{"compound": "indium gallium oxide (amorphous, 1 In per 5 Ga)", "system": "Ga atom (bonded to 5 O; 3.25 Å from the defect) at interstitial H (charge -1; as H on metal; nearest metals Ga at 1.6 Å, In at 2.3 Å, Ga at 3.0 Å, In at 3.1 Å and Ga at 3.2 Å)", "method": "r2SCAN", "remark": "not checked against measurements; a learned potential made the glass; usually not the lowest form at this charge; without the cell's charged background, about 0.2 eV higher per unit of positive charge; with the core hole its sign may differ", "initial-state contribution to the Ga 1s binding energy shift from the average over Ga atoms in the defect-free film [eV]": -0.18, "initial-state Ga 1s core-level binding energy shift relative to the same atom in the defect-free structure [eV]": -0.05}
{"compound": "gallium zinc oxide (amorphous, 1 Ga per 1 Zn)", "system": "Ga atom (bonded to 5 O; to 4 O without the defect; 3.56 Å from the defect) at interstitial H (charge -1; as H on metal; nearest metals Zn at 1.6 Å, Zn at 1.7 Å, Ga at 2.8 Å, Ga at 3.3 Å and Zn at 3.4 Å)", "method": "r2SCAN", "remark": "not checked against measurements; a learned potential made the glass; usually not the lowest form at this charge; includes a lasting rearrangement of the glass; without the cell's charged background, about 0.2 eV higher per unit of positive charge; with the core hole its sign may differ", "initial-state contribution to the Ga 1s binding energy shift from the average over Ga atoms in the defect-free film [eV]": -0.43, "initial-state Ga 1s core-level binding energy shift relative to the same atom in the defect-free structure [eV]": -0.01}